DFT results

Calculations on a (001)-oriented surface of tetragonal MoTi4N4 [I4/m, no. 87] (8.4 Å slab) with HISS (remark: doubtful: it includes the strain energy of another functional's geometry) yield a surface energy of 1.9 J/m2.

Calculations on a (101)-oriented surface of tetragonal Pd5Sc4Y [P4/mmm, no. 123] (9.8 Å slab) with r2SCAN yield a mean distance to the nearest neighbour of 2.742 Å, a distance between the film's outermost nuclei of 8.737 Å and a shortest distance between two atoms of 2.652 Å.

Calculations on monoclinic GaCaI3 [C2/m, no. 12] with r2SCAN yield a hole mass (harmonic mean over directions) of 0.980 m_e.

Calculations on arsenic-site silicon (SiAs) (site 1 of 2) in trigonal Al3PAsSb [P3m1, no. 156] (1/8 substitution) with LDA yield a calculated gap between filled and empty levels of 0.000 eV.